First-principles data

We ran PBEsol on HSE06 geometries on Li_Zn-V_Zn in wurtzite zinc(II) oxide [P6_3mc] (charge -1, spin 1, about C1 symmetry, nucleus: O with 3 Zn at 2.00 to 2.02 Å, 3.68 Å from the atom with the most spin) and found that its isotropic hyperfine interaction with the oxygen-17 nucleus is -8.54 MHz, its axial component of the ¹⁷O hyperfine tensor, (A∥ − A_iso)/2 is -27.9 MHz, its ¹⁷O NQCC is -2.76 MHz and its atomic spin population (Voronoi partitioning) is 0.402 electrons.
When Cd_Si in alpha-quartz silicon dioxide [P3_221] (charge +1, spin 3/2, about C1 symmetry, nucleus: O with 2 Si at 1.61 to 1.63 Å, 5.04 Å from the atom with the most spin) is calculated with PBEsol on HSE06 geometries (remark: a lower, rearranged state exists), the isotropic hyperfine interaction with the oxygen-17 nucleus is -1.22 MHz, the axial component of the ¹⁷O hyperfine tensor, (A∥ − A_iso)/2 is -7.23 MHz, the ¹⁷O NQCC is -4.57 MHz and the atomic spin population (Voronoi partitioning) is 0.129 electrons.
We ran r²SCAN on HSE06 geometries on Ge_Zr-La_Zr in monoclinic zirconium dioxide [P2_1/c] (charge 0, spin 1/2, about C1 symmetry, nucleus: O with 3 Zr at 2.06 to 2.14 Å, 2.7 Å from the atom with the most spin) (remark: a lower, rearranged state exists; in a test radical the isotropic part was over 25% off the all-electron value) and found that its isotropic hyperfine interaction with the oxygen-17 nucleus is -6.10 MHz and its axial component of the ¹⁷O hyperfine tensor, (A∥ − A_iso)/2 is -4.51 MHz.
We ran PBEsol on HSE06 geometries on Ge_Al-Zr_Al in alpha-aluminum oxide (charge -1, spin 1/2, about C3 symmetry, nucleus: O with 3 Al at 1.82 to 1.92 Å and 1 Ge at 2.00 Å, 2.0 Å from the atom with the most spin, mean of 3 alike) and found that its isotropic hyperfine interaction with the oxygen-17 nucleus is -48.1 MHz, its axial component of the ¹⁷O hyperfine tensor, (A∥ − A_iso)/2 is -9.51 MHz, its ¹⁷O NQCC is -1.75 MHz and its atomic spin population (Voronoi partitioning) is 0.064 electrons.
When Li_Mg-Sc_Mg in B1 magnesia (charge +1, spin 1/2, about Cs symmetry, nucleus: O with 5 Mg at 2.14 to 2.21 Å and 1 Li at 2.32 Å, with the most spin) is calculated with DFT-HSE06 (remark: HSE06, which gave the structure, may spread the hole too far), the isotropic hyperfine interaction with the oxygen-17 nucleus is -37.2 MHz, the axial component of the ¹⁷O hyperfine tensor, (A∥ − A_iso)/2 is -100 MHz, the ¹⁷O NQCC is -13.0 MHz, the EFG asymmetry parameter η is 0.01, the atomic spin population (Voronoi partitioning) is 0.658 electrons and the s-projected spin magnetization within the atom's PAW sphere is 0.010 electrons.
We ran DD-PBE0 on HSE06 geometries on Ca_Y-Ge_Y in cubic yttria (charge +1, spin 1/2, on the Y site with 6 O at a mean 2.28 Å and the Y site with 6 O at a mean 2.28 Å, about C1 symmetry, nucleus: O with 4 Y at 2.20 to 2.36 Å, 2.75 Å from the atom with the most spin) and found that its isotropic hyperfine interaction with the oxygen-17 nucleus is -13.3 MHz, its axial component of the ¹⁷O hyperfine tensor, (A∥ − A_iso)/2 is -10.2 MHz, its ¹⁷O NQCC is 0.91 MHz and its atomic spin population (Voronoi partitioning) is 0.056 electrons.
When Ti_Hf in ferroelectric orthorhombic hafnia (charge -2, spin 1, about C1 symmetry, nucleus: O with 2 Hf at 2.03 to 2.04 Å and 1 Ti at 2.15 Å, 2.15 Å from the atom with the most spin) is calculated with DD-PBE0 on HSE06 geometries (remark: the electron may be partly the host's own), the isotropic hyperfine interaction with the oxygen-17 nucleus is 3.51 MHz, the axial component of the ¹⁷O hyperfine tensor, (A∥ − A_iso)/2 is 0.29 MHz and the atomic spin population (Voronoi partitioning) is 0.033 electrons.
When As_Ge in argutite (germania) (charge 0, spin 1/2, about D2h symmetry, nucleus: O with 2 Ge at 1.87 to 1.91 Å and 1 As at 1.93 Å, 1.93 Å from the atom with the most spin, mean of 4 alike) is calculated with r²SCAN on HSE06 geometries (remark: this charge is never the stable one; in a test radical the isotropic part was over 25% off the all-electron value), the isotropic hyperfine interaction with the oxygen-17 nucleus is -108 MHz and the axial component of the ¹⁷O hyperfine tensor, (A∥ − A_iso)/2 is -14.3 MHz.
When Ti_Hf-H_i in ordered Hf0.5Zr0.5O2 [Pc] (polar orthorhombic phase, Hf and Zr in alternate (001) planes, charge -2, spin 1/2, about C1 symmetry, nucleus: O with 1 Ti at 2.05 Å, 2 Zr at 2.06 to 2.09 Å and 1 H at 2.32 Å, 2.05 Å from the atom with the most spin) is calculated with DD-PBE0 on HSE06 geometries, the isotropic hyperfine interaction with the oxygen-17 nucleus is 3.23 MHz, the axial component of the ¹⁷O hyperfine tensor, (A∥ − A_iso)/2 is -0.93 MHz, the ¹⁷O NQCC is 1.31 MHz and the atomic spin population (Voronoi partitioning) is -0.003 electrons.
When Mo on In's site in bixbyite In2O3 [Ia-3] (charge +2, spin 1/2, on the In site with 6 O at a mean 2.19 Å, about C2 symmetry, nucleus: O with 1 Mo at 1.93 Å and 3 In at 2.29 to 2.36 Å, 1.93 Å from the atom with the most spin, mean of 2 alike) is calculated with DD-PBE0 on HSE06 geometries, the isotropic hyperfine interaction with the oxygen-17 nucleus is -2.90 MHz, the axial component of the ¹⁷O hyperfine tensor, (A∥ − A_iso)/2 is -7.92 MHz, the ¹⁷O NQCC is 2.57 MHz and the atomic spin population (Voronoi partitioning) is 0.049 electrons.
We ran r²SCAN on HSE06 geometries on Rh_Ti in rutile (titania) (charge 0, spin 1/2, about C2h symmetry, nucleus: O with 1 Rh at 1.95 Å and 2 Ti at 1.98 to 1.99 Å, 1.95 Å from the atom with the most spin, mean of 2 alike) (remark: in a test radical the isotropic part was over 25% off the all-electron value) and found that its isotropic hyperfine interaction with the oxygen-17 nucleus is -11.6 MHz and its axial component of the ¹⁷O hyperfine tensor, (A∥ − A_iso)/2 is -16.3 MHz.
We ran r²SCAN on HSE06 geometries on Ni on Sn's site in rutile SnO2 [P42/mnm] (charge -1, spin 3/2, about D2h symmetry, nucleus: O with 1 Ni at 2.01 Å and 2 Sn at 2.05 Å, 2.01 Å from the atom with the most spin, mean of 2 alike) (remark: the ground state is unsure; in a test radical the isotropic part was over 25% off the all-electron value) and found that its isotropic hyperfine interaction with the oxygen-17 nucleus is -27.6 MHz and its axial component of the ¹⁷O hyperfine tensor, (A∥ − A_iso)/2 is -3.46 MHz.
We ran r²SCAN on HSE06 geometries on Co_Hf in hafnon (hafnium orthosilicate) (charge -2, spin 3/2, about Cs symmetry, nucleus: O with 1 Si at 1.61 Å, 1 Co at 2.15 Å and 1 Hf at 2.16 Å, 2.15 Å from the atom with the most spin, mean of 2 alike) (remark: in a test radical the isotropic part was over 25% off the all-electron value) and found that its isotropic hyperfine interaction with the oxygen-17 nucleus is -14.7 MHz and its axial component of the ¹⁷O hyperfine tensor, (A∥ − A_iso)/2 is -2.08 MHz.
When As_Ga in β-gallium(III) oxide (charge +1, spin 1/2, on the Ga site with 4 O at a mean 1.84 Å, about Cs symmetry, nucleus: O with 1 As at 1.92 Å and 3 Ga at 2.04 to 2.08 Å, 1.92 Å from the atom with the most spin) is calculated with PBEsol on HSE06 geometries (remark: this charge is never the stable one), the isotropic hyperfine interaction with the oxygen-17 nucleus is -143 MHz, the axial component of the ¹⁷O hyperfine tensor, (A∥ − A_iso)/2 is -34.2 MHz, the ¹⁷O NQCC is -4.22 MHz and the atomic spin population (Voronoi partitioning) is 0.211 electrons.
When Pt_Ti in tetragonal STO (charge +1, spin 1/2, about C1 symmetry, nucleus: O with 1 Pt at 1.95 Å, 1 Ti at 2.01 Å and 2 Sr at 2.65 to 2.69 Å, 1.95 Å from the atom with the most spin) is calculated with r²SCAN on HSE06 geometries (remark: some of the distortion may be the host's own; in a test radical the isotropic part was over 25% off the all-electron value), the isotropic hyperfine interaction with the oxygen-17 nucleus is -9.64 MHz and the axial component of the ¹⁷O hyperfine tensor, (A∥ − A_iso)/2 is -14.6 MHz.